| Compound | Symmetry | Theory | Bulk modulus B_0 [GPa] |
|---|---|---|---|
| orthorhombic CoB | Cmcm | PBEsol | 323 |
| Nb7Au | P4/mmm | GFN1-xTB (tight binding) | 116 |
| tetragonal Li₂SrTiO₄ | I4̄2m | rigid-ion Morse (force field) | 82 |
| tetragonal SrLuSb | I4/mmm | HSE06 | 44 |
| tetragonal W₂CuPt | P4/mmm | PBEsol | 283 |
| tetragonal BaRuCoAs₂ | I4̄m2 | MACE-MPA-0 (machine-learned potential) | 78 |
| monoclinic Mg₇S₂Se₂Te₃ | C2/m | MACE-MPA-0 (machine-learned potential) | 52 |
| hexagonal TiAg₂ | P6/mmm | EAM (force field) | 116 |